formula, symmetry, case, method, calculated Eg [eV]
hafnium carbide (Hf4C3), "R-3m, no. 166", treated as non-magnetic, DFT (r2SCAN), 0.00
Sr10O25As6, "P-6, no. 174", -, hybrid DFT (HSE06), 3.48
vanadium sulfide (V5S8), "C2/m, no. 12", -, hybrid DFT (HSE06), 0.39
Zr2Se2S, "Fddd, no. 70", -, DFT (r2SCAN), 0.00